Simulation summary

diamond cubic Si, (As_Si + N_i) complex, net spin 1 μB at charge +1 and 0 μB at charge 0 by HSE (remark: one charge is never the lowest (negative U)) -> configuration coordinate displacement ΔQ for the +1/0 transition 2.50 amu^½ Å, peak atomic displacement for the +1/0 charge-state pair 0.18 Å
hexagonal GaN, (In_Ga + Vac_Ga) complex, net spin 1 μB at charge -2 and 0 μB at charge -3 by HSE -> configuration coordinate displacement ΔQ for the -2/-3 transition 1.70 amu^½ Å, peak atomic displacement for the -2/-3 charge-state pair 0.09 Å
HfO2 in Pca2_1, N_O defect, on the O site with 3 Hf neighbours at a mean 2.10 Å, net spin 1 μB at charge +2 and 0 μB at charge +1, in a metastable form at charge +1 by r²SCAN -> configuration coordinate displacement ΔQ for the +2/+1 transition 2.76 amu^½ Å, peak atomic displacement for the +2/+1 charge-state pair 0.23 Å
Si2N2O in Cmc2_1, Bi_Si defect, net spin 1 μB at charge -2 and 0 μB at charge -3, in a metastable form at charge -2 by HISS (remark: it has rearranged away from the named sites; one charge is never the lowest (negative U); the same atoms are lower as another defect) -> configuration coordinate displacement ΔQ for the -2/-3 transition 17.16 amu^½ Å, peak atomic displacement for the -2/-3 charge-state pair 1.07 Å
4H-SiC in P63mc, Ge on Si's site next to a vacancy of C, on the hexagonal site of Si and the quasi-cubic site of C, net spin 1 μB at charge +1 and 0 μB at charge 0 by HISS -> configuration coordinate displacement ΔQ for the +1/0 transition 2.07 amu^½ Å, peak atomic displacement for the +1/0 charge-state pair 0.17 Å
α-Al2O3 in R-3c, (La_Al + Vac_O) complex, net spin 1 μB at charge +1 and 0 μB at charge 0 by HSE -> configuration coordinate displacement ΔQ for the +1/0 transition 2.01 amu^½ Å, peak atomic displacement for the +1/0 charge-state pair 0.18 Å
oxygen interstitial (O_i) in the vicinity of the Si(001)–SiO2 interface (structural model 3), 2.4 Å into the amorphous SiO2 from interface 1, bonded to 2 Si at charge 0, bonded to 2 Si at charge -2 by HSE (remark: one site in one model; the defect moves or rebonds away from this site; its depth differs with its charge; this method missed its lab check; includes rebonding) -> configuration coordinate displacement ΔQ for the 0/-1 transition 13.3 amu^½ Å
alpha-quartz SiO2 in P3221, S on O's site next to Zr on Si's site, net spin 1 μB at charge +3 and 0 μB at charge +2, in a metastable form at charge +3 by HSE (remark: it has rearranged away from the named sites; an unsure charge correction) -> configuration coordinate displacement ΔQ for the +3/+2 transition 3.23 amu^½ Å, peak atomic displacement for the +3/+2 charge-state pair 0.35 Å
near-interface H_i at the GaAs(001)/pseudomorphic In0.5Ga0.5P interface, 5.3 Å into the In0.5Ga0.5P from interface 1, bonded to 1 P at charge +1, bonded to 1 Ga at charge -1 by HSE (remark: one site in one model; its depth differs with its charge; this method missed its lab check; includes rebonding) -> configuration coordinate displacement ΔQ for the +1/-1 transition 9.5 amu^½ Å
rutile (TiO2), Pt_Ti defect, net spin 1 μB at charge +1 and 0 μB at charge 0 by r²SCAN (remark: depends on the cell's size) -> configuration coordinate displacement ΔQ for the +1/0 transition 1.75 amu^½ Å, peak atomic displacement for the +1/0 charge-state pair 0.09 Å
wurtzite AlN, Al_i defect, net spin 1 μB at charge 0 and 0 μB at charge -1, in a metastable form at charge 0 by HISS -> configuration coordinate displacement ΔQ for the 0/-1 transition 5.71 amu^½ Å, peak atomic displacement for the 0/-1 charge-state pair 0.57 Å
bixbyite In2O3, (C_O + H_i) complex, net spin 1 μB at charge +2 and 0 μB at charge +1 by r²SCAN (remark: it has rearranged away from the named sites; one charge is never the lowest (negative U)) -> configuration coordinate displacement ΔQ for the +2/+1 transition 2.72 amu^½ Å, peak atomic displacement for the +2/+1 charge-state pair 0.17 Å